DFT (r2SCAN) run on W3P (space group I-42m) finished: density = 16.63 g/cm³, cohesive energy = 6.93 eV/atom, states at Fermi level = 0.57 per eV per atom
r²SCAN+U run on tetragonal lithium manganese vanadium oxide (LiMnVO4) (space group I-4, #82) finished: density = 3.09 g/cm³, energy above competing phases = 65 meV/atom
r²SCAN+rVV10 run on monoclinic Mn(OH)3 (manganic hydroxide) (space group Cc, #9) finished: density = 3.29 g/cm³, energy above competing phases = 37 meV/atom, cohesive energy = 4.14 eV/atom, states at Fermi level = 0.03 per eV per atom
r²SCAN+rVV10 run on orthorhombic sodium cobalt sulfide (NaCoS2) (space group Pna2_1, #33) finished: density = 3.05 g/cm³, cohesive energy = 3.75 eV/atom, states at Fermi level = 0.396 per eV per atom
r²SCAN+rVV10 run on rhombohedral silver copper fluoride (AgCuF6) (space group R-3, #148) finished: density = 4.96 g/cm³, energy above competing phases = -2 meV/atom, cohesive energy = 3.02 eV/atom
r²SCAN+U run on cubic lithium vanadium oxide (Li4V3O8) (space group P4_332, #212) finished: density = 3.66 g/cm³, energy above competing phases = 69 meV/atom
r²SCAN+rVV10 run on orthorhombic cesium indium phosphide (CsInP2) (space group C222_1, #20) finished: density = 4.25 g/cm³, energy above competing phases = 27 meV/atom, cohesive energy = 3.11 eV/atom
DFT (r2SCAN) run on tetragonal Zr4Os3 intermetallic (space group I4/mmm, #139), spin-restricted finished: density = 12.21 g/cm³, cohesive energy = 7.26 eV/atom, states at Fermi level = 0.48 per eV per atom
DFT (r2SCAN) run on orthorhombic Mn2Ir intermetallic (space group Pnma, #62) finished: density = 11.85 g/cm³, energy above competing phases = 45 meV/atom, cohesive energy = 4.89 eV/atom, states at Fermi level = 0.65 per eV per atom
DFT (r2SCAN) run on ThCr2Si2-type LaCo2Si2 (space group I4/mmm) finished: density = 6.48 g/cm³, cohesive energy = 5.19 eV/atom, states at Fermi level = 0.531 per eV per atom
r²SCAN+rVV10 run on LuTh2H6 (space group I4/mmm) finished: density = 9.56 g/cm³, energy above competing phases = 2 meV/atom, cohesive energy = 4.14 eV/atom, states at Fermi level = 0.19 per eV per atom
DFT (r2SCAN) run on Ba2MnFeO5 (space group Cc) finished: density = 6.03 g/cm³, cohesive energy = 5.33 eV/atom